DFT results

Task: estimate the r2SCAN+rVV10 result for C$_{8}$H$_{6}$N$_{3}$NaO$_{2}$ [C2/c].
Answer: effective hole mass for density of states calculations 6.9 mₑ, effective DOS N$_{v}$ (T = 300 K) 4.5e+20 per cm³ and ΔE(VB1–VB2) 0.00 eV